DFT results

B2GP-PLYP-D3(BJ)//ωB97X-D3(BJ) gives the gas-phase dissociative ionization e⁻ + V(iPr)Cl3 → V(iPr)Cl2⁺ + Cl + 2 e⁻ (remark: not checked against measurements; spin-contaminated) a 0 K thermochemical limit for the reaction of 11.38 eV.
HISS predicts that an N dangling bond (backed by two Si) near the interface of Si4O5N2 on Si(001) (4.6 Å into the amorphous Si4O5N2 from interface 2, total charge 0, reaction: N• + H2 → N-H + H) (remark: one path at one site in one model; not checked against measurements) has a reverse energy barrier of 0.91 eV.
harmonic transition-state theory on optB88-vdW//rev-vdW-DF2 predicts that *MoOCl4 → *MoCl4 + *O on Mo(321) predosed with hydrogen to 10.8 atoms nm⁻² (1.11 nm² surface supercell) (remark: the same calculation in rev-vdW-DF2 missed its lab check on clean surfaces' barriers; it may split as it lands; the barrier may be too high, as the path starts above the reactants' lowest state; the layer rearranges into a higher form than its reference, and a lower one may exist; may be too fast, as any rise to the separated fragments isn't counted; further bonds break past the saddle) has a log10 of the forward rate constant in s⁻¹ at 200 °C of 9.0, a log10 of the forward rate constant in s⁻¹ at 300 °C of 9.6 and a log10 of the forward rate constant in s⁻¹ at 400 °C of 10.1.
r²SCAN-D4/SMD//B3LYP-D4 predicts that the wet-etch step in which aqueous OH⁻ breaks the Ge-O bond of the GeO2 cluster model Ge(OH)2F-OGe(OH)3 (3 additional explicit H₂O, etchant at 1 mol L⁻¹, alternative pathway (associative) rather than the lowest found) (remark: this method missed its lab check) has a ΔG‡ at 25 °C (maximum rise in G from the reactants or any prior minimum) of 53.6 kJ mol⁻¹.
rev-vdW-DF2 gives the reaction W(CH3C(CH2)(CH3)N)((CH3)3CN)(N(CH3)2)2* → W((CH3)3CN)(N(CH3)2)2* + CH3C(CH2)(CH3)N* on Si-terminated tetragonal WSi2(112) (remark: this method missed its lab check) an activation energy from the adsorbed reactant of 1.47 eV.
ωB97M-V/SMD//B3LYP-D4 predicts that the second transition state in the aqueous cleavage of the Ge-O bond of Ge(OH)3-OSiH3 (a cluster model of SiGe's oxide) by HF2⁻ with NH4⁺ (3 further explicit waters, etchant at 1 mol/L, its parts already together, associative path; at this point: H transfer) has a WBI of the Ge–O bond to the leaving group of 0.44, a partial charge on the central Ge from IAO population analysis of 1.77 e and a leaving O atom charge (IAO) of -0.91 e.
ωB97M-V//ωB97X-D3(BJ) predicts that the gas-phase dissociative ionization e⁻ + ZnMe(SiCl3) → Zn(SiCl3) + CH3⁺ + 2 e⁻ (remark: not checked against measurements) has a 0 K thermochemical limit for the reaction of 12.80 eV.
r²SCAN+rVV10 gives a rearranged fluorine-terminated β-Ga2O3(010) slab (terminal and bridging F) after HF adsorption at 5.8 molecules nm⁻² (surface unit cell of 1.37 nm²) (remark: a rebuilt layer, which a real surface needn't reach) a mean Bader charge of added H bonded to 1 O of 0.67 e and a d_H-O (avg.), added H bound to 1 O of 0.993 Å.
ωB97M-V/C-PCM//B3LYP-D4 gives the Si-N bond-breaking reaction in wet etching of silicon nitride by aqueous H3PO4 plus H3O⁺ (cluster model Si(NHSiH3)2(OH)-NHSiH3) (3 further explicit waters, etchant at 1 mol/L, its parts already together, a second alternative to the lowest path found, associative path) (remark: this method missed its lab check; ωB97M-V's Si-N barriers are far below those from measured etch rates) a ΔG‡ at 25 °C (maximum rise in G from the reactants or any prior minimum) of 41.1 kJ mol⁻¹.
r²SCAN ΔSCF on r²SCAN+rVV10 geometries gives an O atom (in CH3O3S; bonded to S, and to In of the surface; one of 3 alike) of the adsorbed product of the step OH* + MeSO3H → O3SMe* + H2O on (111) facet of In2O3 in the bixbyite structure, hydroxylated to 3.4 bridging OH per nm² (adsorbate coverage of 0.56 per nm²) (remark: its lab check passed, but had no case like this; the product may have lower forms) an O 1s core-level binding energy (CLBE, from the surface's pre-adsorption vacuum level, aligned to one measured peak) of 536.85 eV, an O 1s relative binding energy (substrate line set to zero) of 2.98 eV, an initial-state part of BE(O 1s) − BE(substrate O 1s) of 1.51 eV and a ΔBE_final(O 1s) vs. substrate peak of 1.47 eV.
HSE06 ΔSCF on r²SCAN+rVV10 geometries predicts that a C atom (in C2H8NSi; bonded to 3 H and N; C-N 1.48 Å) of reacted SiH3(NMe2) (split into C2H8NSi (on O and Zn) and H (on Ga)) on bare amorphous InGaZnO4 substrate (adsorbate coverage of 0.86 per nm²) (remark: its lab check passed, but had no case like this; one small patch, and a learned potential made the glass; other products may be lower) has a C 1s core-level binding energy (CLBE, from the surface's pre-adsorption vacuum level, aligned to one measured peak) of 292.19 eV.
PBE0-D3(BJ)//ωB97X-D3(BJ) gives the gas-phase dissociative electron attachment e⁻ + SbMe2 → SbMe + CH3⁻ (remark: not checked against measurements) a 0 K thermochemical limit for the reaction of 2.33 eV.
ωB97X-D3(BJ) gives gaseous PH(NH2) (name: amidohydridophosphorus) (remark: a structure keeps a stray imaginary mode) a q_Hirshfeld(P) of 0.01 e, a Hirshfeld atomic charge of the terminal H on the P centre of -0.02 e, a Hirshfeld charge on the NH2 ligand of 0.01 e, a spin population (Hirshfeld) of the phosphorus atom of 0.76, a net Hirshfeld spin population at the lone H ligand of the central P of 0.03 and an amido ligand spin population (Hirshfeld) of 0.21.
r²SCAN+rVV10 predicts that a ferroelectric o-phase (Pca21) Hf0.5Zr0.5O2 (001) layer between two grounded Ta (110) contacts (tFE = 8 cation layers, cation-ordered, Ta (bcc) strained to the FE, abrupt interfaces, single domain, P referenced to Fm-3m fluorite) (remark: the same calculation in HSE06 missed its lab check) has an electron injection barrier at the electrode from which the polarization points away of 1.22 eV, an electron barrier height for polarization directed toward the interface of 1.58 eV, a hole barrier Φh at the interface with negative bound polarization charge of 3.40 eV and a φBp at the interface where P points from the film into the electrode of 3.04 eV.
r²SCAN molecular dynamics predicts that the Ge primary knock-on atom (PKA) in germanium (Ge) [#227] ([-1 0.19 0] recoil in a 144-atom cell at 0 K, 4-fold Ge coordination, launched 47° from the vector to a bonded neighbour, initial line of flight passing 1.5 Å from the Ge atom 4.5 Å ahead) (remark: not checked against measurements) has a total formation energy of the relaxed defects left by a recoil of 20.6 eV of 6.12 eV.
r²SCAN gives an ordered alloy with B substituting for 1 of 16 Si atoms in elemental silicon (Si) [#227] (Si15B (F-43m), uncharged cell, pure shear stress on (111) along [11-2], other stresses zero) a true shear stress at a shear strain of 21% of 8.55 GPa, a true shear stress at a shear strain of 24.5% of 9.01 GPa, a true shear stress at a shear strain of 28% of 9.20 GPa, a true shear stress at a shear strain of 31.5% of 9.51 GPa, a true shear stress at a shear strain of 35% of 9.64 GPa and a true shear stress at a shear strain of 38.5% of 9.45 GPa.
r²SCAN+rVV10 gives Lu-doped wurtzite AlN with Lu on 8.33% of cation sites (0 GPa, Al44Lu4N48 quasirandom supercell, single configuration) a CN_eff(Al) of 4.0, a mean bond length around Al of 1.897 Å, a CN_eff(Lu) of 4.0, a mean bond length around Lu of 2.136 Å, a CN_eff(N) of 3.9 and a mean bond length around N of 1.905 Å.
r²SCAN gives an O atom (bonded to 3 In and 1 Zn at 1.89 to 2.29 Å) in amorphous In-Ga-Zn oxide (In:Ga:Zn = 2:1:2) (defect-free, quenched sample 1) (remark: such values missed their lab check; a learned potential made the glass; the sign means little, as η is near 1) a NQCC C_Q for ¹⁷O of 1.32 MHz and an EFG asymmetry parameter η of 1.
ωB97M(2)//PBE0-D3(BJ) predicts that the gas-phase reaction SiH2(NEt2)2 → SiH(NEt2)2 + H has a bond dissociation enthalpy, ΔH_298 of 389.8 kJ mol⁻¹.
RPBE on r²SCAN geometries gives Co on the Al site (CoAl) in nickel monoaluminide (NiAl) [#221] (remark: not checked against measurements) a Co impurity formation energy, referenced to bulk Co and bulk Al of 1.68 eV.
PBE0-D3(BJ)//ωB97X-D3(BJ) gives gaseous C2H5F (name: fluoroethane) a vertical ionization potential of 12.06 eV and a first adiabatic ionization energy of 11.26 eV.
RPBE//r²SCAN+rVV10 predicts that the reaction O-H* + CoCp2 → O-Co(C5H5)* + CpH (first ligand exchange) on hydroxylated α-Al2O3(0001), with 15.3 bridging OH per nm² (1.37 nm² cell) (remark: not checked against measurements) has an adsorption energy before reaction (negative if bound) of 0.22 eV and a reaction energy ΔE, separated reactants → adsorbed products (before desorption) of 2.77 eV.
RPA@r²SCAN on r²SCAN+rVV10 geometries predicts that polar orthorhombic (Pca21) ZrO2 (clamped to the polar phase's (001) plane at +1% biaxial strain, in its own lowest orientation) (remark: not checked against measurements) has an energy relative to the polar orthorhombic Pca2_1 film of -6.3 meV per formula unit.
r²SCAN+rVV10 predicts that the reaction Ru(tmm)(CO)3 → Ru(tmm)(CO)2* + CO* (Ru(tmm)(CO)3 = tricarbonyl(trimethylenemethane)ruthenium) at a full inhibitor layer of hexanethiol (bound by HexSH → C6H13S* + ½ H2; 5.7 per nm²), less one molecule per cell, on clean (0001) surface of ruthenium (1.57 nm² surface unit cell) (remark: not checked against measurements; the inhibitors move aside, over an unknown barrier; the top may be a constrained point on the way into the layer) has a transition-state energy relative to the separated reactants of 0.46 eV and a change in transition-state energy due to the inhibitor (inhibited − uninhibited, most favorable site on each) of 4.40 eV.
B2GP-PLYP-D3(BJ)//ωB97X-D3(BJ) predicts that electron-impact ion-pair formation from gas-phase SiCl2(OH) yielding SiCl2⁺ and OH⁻ (remark: not checked against measurements) has a 0 K thermochemical limit for the reaction of 11.34 eV.
HSE06 gives As on Si's site next to a vacancy of C in 4H-SiC [P63mc] (on the hexagonal site of C and the hexagonal site of Si, net spin 1 μB at charge +2 and 0 μB at charge +1) (remark: such values missed their lab check) a PL FWHM (0 K, electron capture, initial charge +2) of 0.36 eV.
HISS gives self-trapped holes (a peroxide at charge +2) in amorphous In-Zn oxide (In:Zn = 2:1) (on atoms within a few Å of an O site at the top of the valence band, originally bonded to Zn at 1.91 Å, Zn at 2.13 Å, In at 2.14 Å, In at 2.18 Å) (remark: a learned potential made the glass; not checked against measurements, and a related check on crystals missed; a single hole may be bound too weakly; one site in one model; includes a lasting rearrangement of the glass) a transition level ε(2+/1+) measured down from the CBM of 0.82 eV and a transition level ε(2+/1+) measured from the VBM of 1.97 eV.
PBEsol predicts that neodymium-doped HfO2 in the polar Pca2_1 phase, Nd on 6.25% of cation sites with compensating V_O on 1.56% of O sites ((001) film, +2% biaxial strain, Hf30Nd2O63 SQS cell, single domain, axis 1 = long axis, axis 3 ∥ P (fluorite reference)) (remark: not checked against measurements) has a piezoelectric stress coefficient e33 of -2.06 C/m², a piezoelectric stress coefficient e31 of -2.94 C/m², a piezoelectric stress coefficient e32 of -1.85 C/m², a piezoelectric stress coefficient e15 of -0.64 C/m² and a piezoelectric stress coefficient e24 of 0.41 C/m².
ωB97M-V with measured sublimation enthalpies and rev-vdW-DF2's formation energy of the solid gives the reaction 3 Cu(P(CH3)3)Cp(g) + 4 Al(C2H5)3(g) → Cu3Al(s) + 3 AlCp(g) + 3 P(CH3)3(g) + 12 C2H4(g) + 6 H2(g) (remark: this method missed its lab check) a ΔH_298K for the reaction of 10.35 eV.
ωB97M-V//r²SCAN+rVV10 gives HCl adsorbed on hydroxylated MgO(111), with 13.1 bridging OH per nm² (1.09 intact molecules per nm²) (remark: not checked against measurements; at best metastable, as a reacted form is lower in r2SCAN+rVV10) a binding energy to the surface (negative if bound) of -0.15 eV.
r²SCAN+rVV10 gives a free-standing HfO2 slab (parent phase: monoclinic P21/c, orientation: (001), cation layers: 6) (2×1 cell, bare, doped with 1 Al for Hf and 1 interstitial H per 53 Å² cell, dopants in the middle layers) (remark: not checked against measurements; the k-mesh can miss a band edge) an ionisation potential referenced to the higher of the two faces' vacuum levels of 7.41 eV, an ionisation energy on the lower-vacuum-level side of 7.36 eV, an EA (higher-vacuum-level surface) of 3.22 eV, an electron affinity (E_vac − EC), lower-E_vac surface of 3.17 eV and a calculated VBM–CBM gap (counting any surface states) of 4.19 eV.
r²SCAN-D4//PBE0-D3(BJ) gives the gas-phase reaction [GeI2]2 → 2 GeI2 (remark: not checked against measurements) a ΔH_diss(298 K) of 88.2 kJ mol⁻¹.